DFT (r2SCAN) run on alpha-Al2O3 (R-3c), C–F complex (C(Al)–F(O)), charge 0, atom: O with 1 C at 1.52 Å and 3 Al at 1.95 to 2.10 Å, 1.5 Å from the defect finished: Bader charge of O (ground state) = -1.40 e, change in the Bader charge of O (from the perfect crystal) = 0.27 e
r2SCAN on r2SCAN+rVV10 geometries run on hydroxylated α-cristobalite SiO2(101) (single silanols, 4.9 OH/nm²), O atom (in Cl3H2HfO3Si; bonded to Si and Hf) of the adsorbed product of the step Si-O-H* + HfCl4 → Si-O-HfCl3* + HCl (earlier: SiCl4 binds at O-H and loses Cl as HCl, then H2O replaces the grafted group's Cl with OH, releasing HCl (three times)), coverage 0.61 × 10¹⁴ cm⁻² (remark: the product may have lower forms) finished: Bader charge of O (ground state) = -1.41 e, Bader charge of O (with the core hole, counting its charge) = -0.81 e, adsorbate's gain of Bader electrons with the core hole (which overstates the charge transfer) = 0.10
r2SCAN on r2SCAN+rVV10 geometries run on hydroxylated monoclinic HfO2(-111) surface (2.3 terminal OH/nm², 2.3 bridging OH/nm²), surface O atom (bonded to 3 Hf, and to C of the adsorbate; 1.5 Å below the adsorbate-free surface's top heavy atom) beside intact adsorbed CO2, coverage 0.76 × 10¹⁴ cm⁻² (remark: at best metastable, as a reacted form is lower) finished: Bader charge of O (ground state) = -1.29 e, Bader charge of O (with the core hole, counting its charge) = -0.77 e
r2SCAN on r2SCAN+rVV10 geometries run on OH-terminated amorphous InGaZnO4 (6.9 OH nm⁻²), surface O atom (bonded to Ga and In, and to Zn of the adsorbate; 0.4 Å below the adsorbate-free surface's top heavy atom) beside the adsorbed product of the step O-H* + ZnEt2 → O-ZnEt* + C2H6, coverage 0.86 × 10¹⁴ cm⁻² (remark: one small patch, and a learned potential made the glass; the surface is metastable, as it has a lower form; the product may have lower forms) finished: Bader charge of O (ground state) = -1.27 e, Bader charge of O (with the core hole, counting its charge) = -0.78 e